| formula | symmetry | case | theory | remark | result |
|---|---|---|---|---|---|
| indium gallium zinc oxide | No. 10 | zinc antisite on the gallium site neighboring a missing oxygen atom (Zn_Ga–V_O), Ga and Zn ordered in rows, charge +1, on the O site with 2 Ga at 1.88 to 2.15 Å and 2 Zn at 1.97 Å, atom: Zn with 4 O at 1.94 to 2.08 Å, part of the defect | HSE06 ΔSCF on r2SCAN geometries | such values missed their lab check, which had only other elements | Zn 2p BE shift vs. pristine crystal 0.83 eV |
| amorphous SiO2 film surface with an areal OH density of 4.1/nm² | - | reaction O-H* + SiH2(NEt2)2 → O-SiH2(NEt2)* + HNEt2 (SiH2(NEt2)2 = bis(diethylamino)silane), 1.45 nm² slab cell, gas phase at 10 Pa | transition-state theory on rev-vdW-DF2//r2SCAN+rVV10 | this method missed its lab check on sticking probabilities; one patch of a glass that a learned potential made; the reference surface relaxed to a lower form; the slab has a lower form | log10 of the net rate per site in s⁻¹ at 150 °C, for this reaction in the absence of competing ones 3.9; log10 of the net rate per site in s⁻¹ at 250 °C, for this reaction in the absence of competing ones 2.5; log10 of the net rate per site in s⁻¹ at 350 °C, for this reaction in the absence of competing ones 1.5; log10 of the net rate per site in s⁻¹ at 450 °C, for this reaction in the absence of competing ones 0.7 |
| pristine monoclinic HfO2(001) | - | C atom (in C2H6Al; bonded to 3 H and Al) of reacted AlMe3 (split into C2H6Al (on Hf and O) and CH3 (on Hf)), adsorption density 0.95 nm⁻² | HSE06 ΔSCF on r2SCAN+rVV10 geometries | not checked against measurements; the surface is metastable, as it has a lower form; other products may be lower | C 1s core-electron binding energy shift (ΔCEBE) relative to C attached to 3 H and Al in an isolated Al(CH3)3 molecule -0.50 eV |
| Ru(acac)(CO)2 surface species (acac = 2,4-pentanedionate) on (10-15)-oriented Ru | - | acac: acetylacetonate | rev-vdW-DF2 | some starts fell apart, so it may be short-lived | Bader net charge Q_ads -0.94 e; work function change upon adsorption at one adsorbate per 1.69 nm² 0.00 eV; top harmonic vibrational frequency of the adsorbed species 3068 cm⁻¹ |
| clean α-Al2O3(0001) | - | surface O atom (bonded to 3 Al, and to P of the adsorbate; level with the adsorbate-free surface's top heavy atom; one of 3 alike) beside reacted PCl3 (split into P (on O) and 3 × Cl (on Al)), adsorption density 0.73 nm⁻² | r2SCAN on r2SCAN+rVV10 geometries | other products may be lower | Bader atomic charge q(O) in the electronic ground state -1.63 e; Bader atomic charge q(O) in the core-hole final state, hole charge counted -0.97 e |
| step in which adsorbed MoO2(C2H5)Br and adsorbed H react to give adsorbed MoO2Br and adsorbed C2H6 on Mo(110) | - | - | r2SCAN+rVV10//rev-vdW-DF2 | this method puts whole depositions too far uphill | surface reaction energy ΔE, each adsorbate in its own cell 0.67 eV |
| clean Si(100)-p(2×2) with buckled dimers | - | one impact of a neutral 25 eV Ar atom, 0° off normal, aimed 0.1 Å from the uppermost Si, initial line of flight 0.10 Å from top Si and 1.82 Å from Si at depth 1.4 Å, T_sub = 0 K | r2SCAN molecular dynamics | one trajectory, not a mean | kinetic energy of the retained atoms at the end of the 443 fs run 4.66 eV; potential-energy increase ΔE_p in the final frame, at 443 fs 11.80 eV; energy extracted by the damping forces emulating the rest of the solid over the whole 443 fs run 7.63 eV |